Calculated properties

1. In3 La5 (1 0 1) (space group I4/mcm), slab thickness = 13.8 Å: hybrid DFT (HSE06) work function 3.19 eV
2. Hf3 O1 Zr1 (space group Pm-3m): DFT (LDA) calculated band gap 0.00 eV